crystal & symmetry & case & functional & remark & result \\
\hline
NiAs-type AlAs & P6₃/mmc, no. 194 & Ge atom occupying an As lattice site, 1/36 substitution & optPBE-vdW & doubtful: it includes the strain energy of another functional's geometry & ΔE_sub 0.99 eV \\
SiSe₂ & P2₁/c, no. 14 & Re atom occupying a Si lattice site (site 2 of 2), 1/8 substitution & PBEsol+SOC & - & total spin moment ms of the cell 0.955 Bohr magnetons; highest spin magnetic moment among all atomic sites 0.543 Bohr magnetons; magnitude of the largest atomic orbital magnetic moment 0.056 Bohr magnetons \\